1. Ca8PdAu2 in C2/m: r2SCAN Pd 4d electron count per atom (filled states) 9.7, normalized first moment of the occupied Pd 4d projected density of states about EF -2.81 eV, Au 5d electron count per atom (filled states) 9.8, normalized first moment of the occupied Au 5d projected density of states about EF -4.76 eV
2. K2LiV5O14·5H2O in P-1: r2SCAN conduction-band density-of-states effective mass 20 m₀, effective DOS Nc (T = 300 K) 2.3e+21 cm⁻³, splitting between the lowest and second-lowest conduction bands 0.07 eV, hole DOS mass mdh 20 m₀, VB effective density of states at 300 K 2.2e+21 cm⁻³, energy offset between the first and second valence bands 0.00 eV